{"formula": "β-Si3N4 (0001) surface without adsorbates", "case": "Si atom (in SiH3; bonded to 3 H, and to N of the surface) of reacted SiH4 (split into SiH3 (on N and Si) and H (on Si)), 0.67 nm⁻² coverage", "xc": "r2SCAN ΔSCF on r2SCAN+rVV10 geometries", "remark": "its lab check passed, but had no case like this; the surface is metastable, as it has a lower form; other products may be lower", "binding energy Eb of the silicon 2p3/2 level with respect to the vacuum level of the surface without adsorbates (calibrated to one measured line) [eV]": 107.49, "Si 2p3/2 relative binding energy (substrate line set to zero) [eV]": 0.68, "initial-state component of the Si 2p3/2 binding energy shift with respect to the substrate line [eV]": 0.63, "final-state component of the Si 2p3/2 CLS (referenced to the substrate line) [eV]": 0.05}
{"formula": "dehydrated amorphous SiO2 surface exposing strained silicon atoms and bearing 1.4 free OH groups per square nanometer", "case": "surface Si atom (bonded to 3 O, and to O of the adsorbate; 1.0 Å below the adsorbate-free surface's top heavy atom) beside adsorbed atomic O, 0.69 nm⁻² coverage", "xc": "PBEsol ΔSCF on r2SCAN+rVV10 geometries", "remark": "its lab check passed, but had no case like this; one small patch, and a learned potential made the glass; the surface is metastable, as it has a lower form; a bond of the surface opens", "binding energy Eb of the silicon 2p3/2 level with respect to the vacuum level of the surface without adsorbates (calibrated to one measured line) [eV]": 108.77, "Si 2p3/2 relative binding energy (substrate line set to zero) [eV]": 0.20}
{"formula": "Si(100)-(2×1), with one H on each dimer atom", "case": "surface Si atom (bonded to H and 2 Si, and to C of the adsorbate; 0.1 Å above the adsorbate-free surface's top heavy atom) beside reacted COS (inserted into a surface Si-Si bond), coverage 0.85 per nm²", "xc": "HSE06 ΔSCF on r2SCAN+rVV10 geometries", "remark": "its lab check passed, but had no case like this; other products may be lower", "binding energy Eb of the silicon 2p3/2 level with respect to the vacuum level of the surface without adsorbates (calibrated to one measured line) [eV]": 104.41, "Si 2p3/2 relative binding energy (substrate line set to zero) [eV]": 0.50}
{"formula": "clean C54 TiSi2(001) surface", "case": "surface Si atom (bonded to 4 Ti and Si, and to Al of the adsorbate; level with the adsorbate-free surface's top heavy atom) beside intact adsorbed AlEt3, 0.64 nm⁻² coverage", "xc": "PBEsol ΔSCF on r2SCAN+rVV10 geometries", "remark": "its lab check passed, but had no case like this; the thin slab distorts; the surface is metastable, as it has a lower form", "Si 2p3/2 binding energy (referenced to the Fermi level, calibrated to one measured line) [eV]": 99.19, "Si 2p3/2 relative binding energy (substrate line set to zero) [eV]": 0.03}
{"formula": "adsorbate-free CoSi2(111) cut to expose an intact Si-Co-Si sandwich layer", "case": "surface Si atom (bonded to 3 Co and 2 Si, and to O of the adsorbate; 0.1 Å below the adsorbate-free surface's top heavy atom) beside intact adsorbed OH, 0.91 nm⁻² coverage", "xc": "RPBE ΔSCF on r2SCAN+rVV10 geometries", "remark": "its lab check passed, but had no case like this", "Si 2p3/2 binding energy (referenced to the Fermi level, calibrated to one measured line) [eV]": 99.70, "Si 2p3/2 relative binding energy (substrate line set to zero) [eV]": 0.21}
{"formula": "bare NiSi(010), in the setting Pnma, whose b is the shortest axis", "case": "surface Si atom (bonded to 4 Ni and Si, and to C of the adsorbate; 0.1 Å below the adsorbate-free surface's top heavy atom) beside intact adsorbed W(CO)6, coverage 0.89 per nm²", "xc": "r2SCAN ΔSCF on r2SCAN+rVV10 geometries", "remark": "its lab check passed, but had no case like this; the thin slab distorts; the surface is metastable, as it has a lower form; a bond of the surface opens", "Si 2p3/2 binding energy (referenced to the Fermi level, calibrated to one measured line) [eV]": 99.38, "Si 2p3/2 relative binding energy (substrate line set to zero) [eV]": -0.19, "initial-state component of the Si 2p3/2 binding energy shift with respect to the substrate line [eV]": -0.35, "final-state component of the Si 2p3/2 CLS (referenced to the substrate line) [eV]": 0.16}
{"formula": "H-terminated Si0.5Ge0.5(100)-(2×1) (one H per dimer atom)", "case": "Si atom (in SiH2; bonded to 2 H, and to Si and Ge of the surface) of reacted SiH2 (inserted into a surface Ge-Si bond), 0.82 nm⁻² coverage", "xc": "HSE06 ΔSCF on r2SCAN+rVV10 geometries", "remark": "its lab check passed, but had no case like this; one random arrangement of the alloy; other products may be lower", "binding energy Eb of the silicon 2p3/2 level with respect to the vacuum level of the surface without adsorbates (calibrated to one measured line) [eV]": 104.48, "Si 2p3/2 relative binding energy (substrate line set to zero) [eV]": 0.48}
{"formula": "bare RuAl(110)", "case": "Si atom (bonded to 2 Cl, and to 2 Ru of the surface) of intact adsorbed SiCl2, coverage 1.00 per nm²", "xc": "PBEsol ΔSCF on r2SCAN+rVV10 geometries", "remark": "its lab check passed, but had no case like this; at best metastable, as a reacted form is lower", "Si 2p3/2 binding energy (referenced to the Fermi level, calibrated to one measured line) [eV]": 100.14}
{"formula": "OH-terminated amorphous Al2O3 (7.2 OH nm⁻²)", "case": "Si atom (in Cl2Si; bonded to 2 Cl, and to O and Al of the surface) of reacted SiCl2 (turned into Cl2HOSi (with OH from the slab, on Al)), 0.90 nm⁻² coverage", "xc": "HSE06 ΔSCF on r2SCAN+rVV10 geometries", "remark": "its lab check passed, but had no case like this; one small patch, and a learned potential made the glass; the surface is metastable, as it has a lower form; other products may be lower", "binding energy Eb of the silicon 2p3/2 level with respect to the vacuum level of the surface without adsorbates (calibrated to one measured line) [eV]": 106.76}
{"formula": "surface-hydroxylated m-HfO2(-111) (2.3 OH_t and 2.3 OH_br per nm²)", "case": "Si atom (bonded to C and 3 Cl, and to O of the surface) of intact adsorbed Si(nPr)Cl3, 0.76 nm⁻² coverage", "xc": "HSE06 ΔSCF on r2SCAN+rVV10 geometries", "remark": "its lab check passed, but had no case like this; at best metastable, as a reacted form is lower", "binding energy Eb of the silicon 2p3/2 level with respect to the vacuum level of the surface without adsorbates (calibrated to one measured line) [eV]": 108.12}